Crystal; Space group; Method; a-axis length [angstrom]; b [angstrom]; Length of lattice vector c [angstrom]
GeSi3O8; No. 5; DFT (PBEsol); 7.102; 7.097; 6.998